Simulation summary

compound  system  method  remark  C_Q(¹⁷O) [MHz]
amorphous InGaZnO₄ with a low mass density of 4.75 g cm⁻³  O atom (bonded to 3 In; 2.62 Å from the defect) at an O vacancy (charge +2; the missing O was bonded to 2 In and 1 Ga; nearest metals Ga at 2.0 Å, In at 2.4 Å, Zn at 2.8 Å, Ga at 2.8 Å and In at 2.8 Å)  LAK on r²SCAN geometries  such values missed their lab check; a learned potential made the glass; includes a lasting rearrangement of the glass  5.43